crystal, space group, functional, V/N [Å^3/atom]
Bi3AsTe6, R3m, r2SCAN+D4, 33.5